Simulation summary

We ran PBEsol+DMFT on NbWCo10 (P312) and found that its largest paramagnetic-state d-shell local moment at long times is 0.489 μ_B, its largest instantaneous d-shell moment m_inst is 1.733 μ_B and its quasiparticle mass enhancement factor m*/mb is 1.696.

We ran PBEsol+DMFT on MnTe2 (R-3m) (ε_biax = -2.4% in the (0001) plane, all other strains zero) and found that its largest paramagnetic-state d-shell local moment at long times is 2.927 μ_B and its largest instantaneous d-shell moment m_inst is 3.197 μ_B.

When Fe2Co5 (R-3m) is calculated with PBEsol+DMFT, the largest paramagnetic-state d-shell local moment at long times is 1.543 μ_B, the largest instantaneous d-shell moment m_inst is 2.291 μ_B and the quasiparticle mass enhancement factor m*/mb is 2.594.

We ran PBEsol+DMFT on VZr4S6Se4 (P3m1) and found that its largest paramagnetic-state d-shell local moment at long times is 1.245 μ_B, its largest instantaneous d-shell moment m_inst is 2.048 μ_B and its quasiparticle mass enhancement factor m*/mb is 2.175.

We ran PBEsol+DMFT on ZrVS3Se (Pm) (uniaxially strained by -1.5% along [010]) and found that its largest paramagnetic-state d-shell local moment at long times is 0.920 μ_B, its largest instantaneous d-shell moment m_inst is 1.935 μ_B and its quasiparticle mass enhancement factor m*/mb is 1.746.

When CoZn (P4/mmm) is calculated with PBEsol+DMFT, the largest paramagnetic-state d-shell local moment at long times is 0.790 μ_B, the largest instantaneous d-shell moment m_inst is 1.486 μ_B and the quasiparticle mass enhancement factor m*/mb is 2.606.

When WMo2O8 (P-3m1) ((001)-plane biaxial strain: +2%) is calculated with PBEsol+DMFT, the largest paramagnetic-state d-shell local moment at long times is 0.120 μ_B, the largest instantaneous d-shell moment m_inst is 1.593 μ_B and the quasiparticle mass enhancement factor m*/mb is 1.073.

When NiS2 (P63mc) (uniaxially strained by -2.4% along [11-20]) is calculated with PBEsol+DMFT, the largest paramagnetic-state d-shell local moment at long times is 0.059 μ_B, the largest instantaneous d-shell moment m_inst is 1.111 μ_B and the quasiparticle mass enhancement factor m*/mb is 1.104.

We ran PBEsol+DMFT on MgTaRh2 (P4/mmm) and found that its largest paramagnetic-state d-shell local moment at long times is 0.071 μ_B, its largest instantaneous d-shell moment m_inst is 1.161 μ_B and its quasiparticle mass enhancement factor m*/mb is 1.063.

We ran PBEsol+DMFT on 2H delafossite CuAlO2 and found that its largest paramagnetic-state d-shell local moment at long times is 0.000 μ_B and its largest instantaneous d-shell moment m_inst is 0.363 μ_B.

We ran PBEsol+DMFT on RuCoIr6 (P4/mmm) and found that its largest paramagnetic-state d-shell local moment at long times is 0.422 μ_B, its largest instantaneous d-shell moment m_inst is 1.555 μ_B and its quasiparticle mass enhancement factor m*/mb is 1.185.

When Co2PtSiGe (Amm2) (at 2 GPa) is calculated with PBEsol+DMFT, the largest paramagnetic-state d-shell local moment at long times is 0.412 μ_B, the largest instantaneous d-shell moment m_inst is 1.445 μ_B and the quasiparticle mass enhancement factor m*/mb is 1.706.

When Mn2RuGa (P4/mmm) is calculated with PBEsol+DMFT (remark: not the ground state), the largest paramagnetic-state d-shell local moment at long times is 2.807 μ_B and the largest instantaneous d-shell moment m_inst is 3.159 μ_B.

We ran PBEsol+DMFT on CrB3 (R-3m) and found that its largest paramagnetic-state d-shell local moment at long times is 0.175 μ_B, its largest instantaneous d-shell moment m_inst is 1.847 μ_B and its quasiparticle mass enhancement factor m*/mb is 1.195.

When LaCoZn3 (Pm-3m) (at 10 GPa) is calculated with PBEsol+DMFT, the largest paramagnetic-state d-shell local moment at long times is 0.225 μ_B, the largest instantaneous d-shell moment m_inst is 1.292 μ_B and the quasiparticle mass enhancement factor m*/mb is 1.236.

We ran PBEsol+DMFT on Co2Ni2Cu3 (Imm2) (uniaxially strained by -1.5% along [001]) and found that its largest paramagnetic-state d-shell local moment at long times is 1.292 μ_B, its largest instantaneous d-shell moment m_inst is 1.720 μ_B and its quasiparticle mass enhancement factor m*/mb is 3.357.